Crystal & Symmetry & Case & Functional & Minimum Si–N distance at maximum stress among atoms that are neighbors in the unstrained crystal [Å] & Largest separation of initially neighbouring silicon and nitrogen atoms at the highest stress reached [Å] \\
\hline
Si$_{3}$N$_{4}$ & P6$_{3}$/m, no. 176 & β-Si3N4-type structure, in tension along [2-1-10], other stresses relaxed & r2SCAN & 1.7 & 2.05 \\